1. LuSi [Cmcm], Lu interstitial: PBEsol + transition-state theory with r2SCAN vibrations (remark: the same calculation in r2SCAN missed its lab check on diffusion in compounds; its lowest form is Lu on Si's site plus Si interstitial) log10 of the defect diffusion coefficient along the b axis in cm²/s at 300 °C -16.4
2. Ni adatom on Ni/Si-terminated δ-Ni2Si(101), ideal cut, lowest-energy termination: RPBE + transition-state theory with r2SCAN vibrations (remark: the same calculation in r2SCAN missed its lab check on pure metals' adatoms; uses lower magnetic states in which it wasn't relaxed) log10 of the [010]-direction defect diffusion coefficient in cm²/s at 300 °C -8.6, log₁₀ δD (surface mass transport, cm³/s, 100 °C, along [010], stoichiometric) -26.3, log₁₀ δD (surface mass transport, cm³/s, 300 °C, along [010], stoichiometric) -20.8, log₁₀ δD (surface mass transport, cm³/s, 400 °C, along [010], stoichiometric) -19.3
3. WSi2 [I4/mmm], tungsten-on-silicon-site plus silicon monovacancy pair: r2SCAN + transition-state theory with r2SCAN vibrations (remark: this method missed its lab check on diffusion in compounds; a lower path may exist; uses lower magnetic states in which it wasn't relaxed) log10 D_d ∥ c (defect diffusivity in cm²/s, T = 300 °C) -32.0
4. MoSi2 [I4/mmm], Mo monovacancy: RPBE + transition-state theory with r2SCAN vibrations (remark: the same calculation in r2SCAN missed its lab check on diffusion in compounds; a lower path may exist; uses lower magnetic states in which it wasn't relaxed; an unusually large prefactor, for which the harmonic approximation is untested) log10 D_d ∥ c (defect diffusivity in cm²/s, T = 300 °C) -58.2